Crystal; Functional; Minimum adsorbate–surface F–Mo distance [angstrom]; d(C–Si) in the adsorbate [angstrom]; Longest Si–F bond in the adsorbed species [angstrom]
SiF2(CH3)2* on Mo(110); rev-vdW-DF2; 2.44; 1.84; 1.65